tetragonal Ga2S2Te [I41md], +2.4% (001) biaxial strain
functional: PBEsol
remark: doubtful
m_h* (harmonic average over directions): 1.898 m0

Pb2SSe [C2/m]
functional: PBE
remark: doubtful
m_h* (harmonic average over directions): 0.132 m0

tetragonal Rb2CsScF6 [I4/m], +2.4% (110) biaxial strain, out-of-plane dimension fixed
functional: LDA
remark: doubtful
m_h* (harmonic average over directions): 3.184 m0

monoclinic InSe, +1.2% (001) biaxial strain
functional: PBE+D3(BJ)
m_h* (harmonic average over directions): 0.217 m0
elastic strain energy: 1.557 meV per atom
average in-plane stress (tensile positive): 0.802 GPa
measured: unstrained InSe (γ, R3m): hole mass 0.73 m_e (in the basal plane, photoluminescence)

marcasite-type OsSb2, +2% axial strain along [100] at fixed cross-section
functional: r²SCAN
m_h* (harmonic average over directions): 0.443 m0
elastic strain energy: 7.220 meV per atom
σ (uniaxial, tension positive): 5.265 GPa

tetragonal KCuO [I4/mmm]
functional: mBJ
remark: doubtful
m_h* (harmonic average over directions): 1.724 m0

Al5P3As2 [I-4m2]
functional: mBJ
m_h* (harmonic average over directions): 0.417 m0

monoclinic InGa6AlN8 [Cm], +3% axial strain along [100] at fixed cross-section
functional: LAK
m_h* (harmonic average over directions): 0.633 m0

Au2PbS3 [Cc]
functional: optB86b-vdW
m_h* (harmonic average over directions): 0.385 m0

tetragonal Al2NP [P-4m2]
functional: PBE
m_h* (harmonic average over directions): 0.490 m0
Hill-averaged shear modulus G_H: 64.00 GPa
E_Hill: 163.3 GPa
elastic stiffness constant C11: 227.6 GPa
elastic stiffness constant C12: 65.00 GPa

PbS, sheet
functional: PBEsol
m_h* (harmonic average over directions): 0.157 m0

trigonal BiLuO3 [P3m1]
functional: PBE
m_h* (harmonic average over directions): 0.526 m0
elastic stiffness constant C11: 191.7 GPa
elastic stiffness constant C12: 134.5 GPa
elastic stiffness constant C13: 96.89 GPa
elastic stiffness constant C33: 167.0 GPa